transition-state theory on r2SCAN+rVV10 predicts that the reaction [C6H6N]* + ZrCp(NMe2)3 → NMe2* + [C6H6N]Zr(C5H5)(NMe2)2 (ZrCp(NMe2)3 = (cyclopentadienyl)tris(dimethylamido)zirconium) at a full inhibitor layer of aniline (bound by aniline → C6H6N* + ½ H2; 4.5 per nm²) on clean TiN(100) (supercell area 1.78 nm², p_gas = 10 Pa) (remark: not checked against measurements; from a constrained structure, not a true saddle; its electronic state is in doubt; the final products' energy is unknown; with estimated vibrations) has a log10 of the net rate per site in s⁻¹, ignoring competing reactions (150 °C) of -65.5, a log10 of the net rate per site in s⁻¹, ignoring competing reactions (250 °C) of -54.3 and a log10 of the net rate per site in s⁻¹, ignoring competing reactions (350 °C) of -46.7.
r2SCAN+rVV10 gives MoO2Cl2 adsorbed on amorphous HfO2 bearing 6.7 fluorine atoms per square nanometer (lateral cell area: 1.19 nm²) (remark: not checked against measurements; includes a rearrangement of the surface; one patch of a glass that a learned potential made; the slab has a lower form) a molecular adsorption energy (negative if bound) of -1.50 eV.
transition-state theory on rev-vdW-DF2//r2SCAN+rVV10 gives dicarbonyl(methylcyclopentadienyl)(nitrosyl)molybdenum adsorbed on a full inhibitor layer of acetic acid (bound by AcOH + OH* → C2H3O2* + H2O; 3.4 per nm²) on a-SiO2 slab with 4.1 surface OH per nm² (lateral cell area: 1.45 nm²) (remark: not checked against measurements; one patch of a glass that a learned potential made; the slab has a lower form; with estimated vibrations) a Arrhenius activation energy of molecular desorption (250 °C) of 0.51 eV, a log10 of the rate constant of molecular desorption in s⁻¹ (150 °C) of 11.8 and a log10 of the rate constant of molecular desorption in s⁻¹ (250 °C) of 13.0.
transition-state theory on rev-vdW-DF2//r2SCAN+rVV10 predicts that the reaction AlCl3 → AlCl2* + Cl* at a full inhibitor layer of aniline (bound by aniline → C6H6N* + ½ H2; 2.7 per nm²), less one molecule per cell, on clean W(110) (supercell area 1.48 nm², p_gas = 10 Pa) (remark: not checked against measurements; with estimated vibrations) has a Arrhenius activation energy of the reaction from the adsorbed state (250 °C) of 0.15 eV, a log10 of the rate constant of the reaction from the adsorbed state in s⁻¹ (250 °C) of 11.6, a log10 of the reverse rate constant in s⁻¹ (250 °C) of 11.5 and a log10 of the forward rate per site in s⁻¹, ignoring the reverse reaction (250 °C) of 4.3.
transition-state theory on optB88-vdW//r2SCAN+rVV10 predicts that the reaction HfCp(NMe2)3 → Hf(NMe2)3* + C5H5* (HfCp(NMe2)3 = (cyclopentadienyl)tris(dimethylamido)hafnium) on clean Cu(100) (supercell area 1.01 nm², p_gas = 10 Pa) (remark: r2SCAN+rVV10 missed its lab check on sticking probabilities; a higher saddle may lie on the way; with estimated vibrations) has a log10 of the reverse rate constant in s⁻¹ (250 °C) of 0.9.
transition-state theory on r2SCAN+rVV10 gives tris(acetylacetonato)ruthenium adsorbed on a full inhibitor layer of butanethiol (bound by BuSH → C4H9S* + ½ H2; 5.7 per nm²), less one molecule per cell, on clean Ru(0001) (lateral cell area: 1.57 nm²) (remark: not checked against measurements; with estimated vibrations) a Arrhenius activation energy of molecular desorption (250 °C) of 0.79 eV, a log10 of the prefactor of molecular desorption in s⁻¹ (250 °C) of 19.6, a log10 of the rate constant of molecular desorption in s⁻¹ (150 °C) of 10.1 and a log10 of the rate constant of molecular desorption in s⁻¹ (250 °C) of 11.9.